Within B3LYP-D4/C-PCM, acid hydrolysis of the Si–O bond in the SiO₂ cluster model Si(OSiH₃)(OH)₂-OSiH₃ by aqueous H₃O⁺ (4 further explicit waters, etchant at 1 mol/L, associative path) (remark: this method missed its lab check; probably too high, as the hydronium must stay beside the bond) is found to have a Gibbs energy change at 25 °C on going from the structure at the foot of the ωB97M-V barrier to the one at its top of 89.0 kJ/mol. Within LAK on r2SCAN geometries, an O atom (neighbours Zn at 1.93 Å (which has 3 O), In at 2.03 Å (5 O), In at 2.11 Å (5 O); 3.52 Å from the defect) at an O vacancy holding one H (charge +1; as H on metal; the missing O was bonded to 3 In and 1 Zn; nearest metals In at 2.2 Å, In at 2.3 Å, Zn at 2.7 Å, In at 2.7 Å and Zn at 3.6 Å) in a-InGaZnO (In:Ga:Zn = 10:1:1) (remark: such values missed their lab check; a learned potential made the glass) is found to have a ¹⁷O quadrupole coupling C_Q (eQV_zz/h) of 4.02 MHz and a quadrupolar asymmetry parameter ηQ of 0.53. The point defect Co_Ti in anatase TiO₂ (charge 0, spin 1/2, about C2v symmetry, nucleus: Ti with 6 O at 1.94 to 1.96 Å, 3.74 Å from the atom with the most spin, mean of 2 alike) was studied in DD-PBE0 on HSE06 geometries (remark: a lower, rearranged state exists), where its integrated spin magnetization in the atom's Voronoi volume equals 0.004 electrons. The reaction O-BCl2* + H2O → O-BCl(OH)* + HCl (co-reactant's ligand exchange; following O-H* + BCl3 → O-BCl2* + HCl; the grafted B is bonded to two O of the surface) on hydroxylated monoclinic HfO₂(-111), with 2.3 terminal OH and 2.3 bridging OH per nm² (1.31 nm² cell) was studied in r2SCAN+rVV10 (remark: this method missed its lab check on barriers; other bonds change too; the barrier may be largely the molecule's release from another site; the reference surface relaxed to a lower form), where its backward activation energy from the adsorbed product complex equals 0.65 eV. gaseous Co(SiCl3) (name: (trichlorosilyl)cobalt) was studied in binary-encounter-Bethe (BEB) theory on G0W0 levels//ωB97X-D3(BJ) (remark: not checked against measurements), where its maximum total EI cross section equals 18.3 Å² and its energy of the electron-impact ionisation cross-section maximum equals 70 eV. gaseous SiMe3(dmp) (name: (3-dimethylaminopropyl)trimethylsilane) was studied in binary-encounter-Bethe (BEB) theory on G0W0 levels//ωB97X-D3(BJ) (remark: not checked against measurements), where its Maxwell-averaged electron ionisation rate coefficient ⟨σv⟩ at Te = 2 eV equals 7.3e-16 m³/s, its Maxwell-averaged electron ionisation rate coefficient ⟨σv⟩ at Te = 3 eV equals 6e-15 m³/s, its Maxwell-averaged electron ionisation rate coefficient ⟨σv⟩ at Te = 5 eV equals 4e-14 m³/s and its Maxwell-averaged electron ionisation rate coefficient ⟨σv⟩ at Te = 10 eV equals 2.1e-13 m³/s. An O atom (in C3H9O4Si; bonded to C and Si; accepting an H bond from O) of the adsorbed product of the step O-SiHMe(OEt)* + O3 → O-SiH(OEt)(OOOMe)* (earlier: SiHMe(OEt)2 binds at O-H and loses OEt as EtOH) on hydroxylated α-cristobalite SiO₂(101) (single silanols, 4.9 OH/nm²) (coverage 0.61 per nm²) was studied in r2SCAN+rVV10 (remark: the product may have lower forms), where its oxygen–carbon bond length equals 1.44 Å, its oxygen–silicon bond length equals 1.63 Å, its acceptor···H separation in the H bond accepted from O–H equals 1.68 Å and its height above the topmost non-hydrogen atom of the adsorbate-free surface equals 1.3 Å. Within LAK on r2SCAN geometries, a Ga atom (bonded to 4 O; 2.08 Å from the defect) at an O vacancy (charge +2; the missing O was bonded to 2 In and 1 Ga; nearest metals Ga at 2.1 Å, In at 2.3 Å, In at 3.2 Å, In at 3.2 Å and Zn at 4.0 Å) in amorphous InGaZnO4 of low density (4.75 g/cm³) (remark: such values missed their lab check; a learned potential made the glass; includes a lasting rearrangement of the glass) is found to have a C_Q(⁷¹Ga) of 22.9 MHz. The recoil ejection of Cl from the surface of initially bare cubic TaN(100), then modified (added Cl: 5.2 per nm²) (kick along the outward normal to the Cl atom, which has 1 Cl-Ta bond to the surface and is outermost, 0.77 nm² cell at 0 K, one trajectory after a recoil of 4.47 eV) was studied in r2SCAN molecular dynamics, where its maximum restoring force on the Cl atom equals 2.48 eV/Å, its height gained by the chlorine atom at the force maximum equals 0.59 Å, its ejection angle from the surface normal as the Cl clears the surface equals 4 °, its in-plane kinetic energy of Cl on leaving the surface equals 0.00 eV, its substrate kinetic energy as the chlorine atom escapes from the surface equals 0.17 eV and its largest displacement of any substrate atom when the chlorine atom breaks free of the surface equals 0.11 Å. Within r2SCAN+rVV10 on rev-vdW-DF2 geometries, an ordered monolayer of the amine C12H27N (R-NH2 → RNH2*, R = dodecyl) on pristine (010) surface of β-Ga₂O₃ (1.46 molecules per nm², 1 per cell) (remark: not checked against measurements; the uncoated surface has a lower, rebuilt form) is found to have a ΔE_rxn per molecule (vs uncoated surface + gas, negative if favourable) of -3.10 eV. Within LDA, Ruddlesden-Popper Sr5Ti4O13 with 2 La for Sr and 2 Al for Ti in 2 formula units (lowest arrangement found, stress-free, space group P-1, the ideal Ruddlesden-Popper cell's axes a ≤ b, single domain at 0 K and fixed strain) (remark: the same calculation in r2SCAN+rVV10 missed its lab check) is found to have a mean zero-frequency dielectric permittivity ε(0) of 49.3, a static relative permittivity along the a axis of 59.9, a static εr along b of 60.0 and a static dielectric constant along c of 28.0. the reaction Rh(EtCp)(chd)* → Rh(chd)* + (EtCp)* on Rh(111) precovered with 1.3 (EtCp) per nm² (1.57 nm² cell, chd: 1,3-cyclohexadiene) was studied in harmonic transition-state theory on rev-vdW-DF2 (remark: this method missed its lab check on clean surfaces' barriers; the path may rise further; only an estimate, as no saddle converged; may be too fast, as any rise to the separated fragments isn't counted), where its log10 of the rate constant of the forward reaction in s⁻¹ at 200 °C equals 7.4, its log10 of the rate constant of the forward reaction in s⁻¹ at 300 °C equals 8.2 and its log10 of the rate constant of the forward reaction in s⁻¹ at 400 °C equals 8.8. Within B3LYP-D4/C-PCM, the fourth transition state in the aqueous cleavage of the Si-O bond of Si(OH)F₂-OSiH₃ (a cluster model of SiO₂) by F⁻ (4 further explicit waters, etchant at 1 mol/L, associative path; at this point: H transfer) is found to have a length of the Si–O bond to the leaving group of 1.846 Å and an imag. freq. (abs. value) of 379 1/cm. Within HSE06 ΔSCF on r2SCAN geometries, a Ga atom (with a share of the trapped electrons; neighbours O at 1.89, 1.89 and 1.96 Å; nearest metal Ga at 2.66 Å; 1.53 Å from the defect) at an O vacancy (charge 0; the missing O was bonded to 3 Ga; nearest metals Ga at 1.5 Å, Ga at 1.6 Å, Ga at 2.4 Å, In at 3.4 Å and Ga at 3.4 Å) in amorphous oxide of In and Ga in the atomic ratio 1:1 (remark: not checked against measurements; a learned potential made the glass) is found to have an EB(Ga 2p) − ⟨EB(Ga 2p, defect-free film)⟩ of -0.42 eV. Within transition-state theory with Eckart tunneling on PBE0-D3(BJ)//ωB97X-D3(BJ), the ligand redistribution Ni(CH₂CHCH₂)₂(g) + GeH₄(g) → NiH(CH₂CHCH₂)(g) + GeH₃CH₂CHCH₂(g) (remark: not checked against measurements) is found to have a base-10 logarithm of the limiting high-pressure rate constant k∞ in cm³ molecule⁻¹ s⁻¹ at 100 °C of -27.7, a base-10 logarithm of the limiting high-pressure rate constant k∞ in cm³ molecule⁻¹ s⁻¹ at 200 °C of -23.1, a base-10 logarithm of the limiting high-pressure rate constant k∞ in cm³ molecule⁻¹ s⁻¹ at 300 °C of -20.7 and a base-10 logarithm of the limiting high-pressure rate constant k∞ in cm³ molecule⁻¹ s⁻¹ at 400 °C of -19.5. polar orthorhombic ZrO₂ with Sn substituting for 6.25% of the cations ((111) film at -2% biaxial strain, one quasi-random Zr30Sn2O64 cell, uniform polarization reversal through the tetragonal structure) was studied in LDA (remark: the same calculation in r2SCAN+rVV10 missed its lab check; real films switch at far lower fields), where its ideal coercive field from the steepest point of the switching energy profile, forward equals 10.0 MV/cm and its homogeneous-switching coercive field from the path's steepest slope, backward equals 9.6 MV/cm.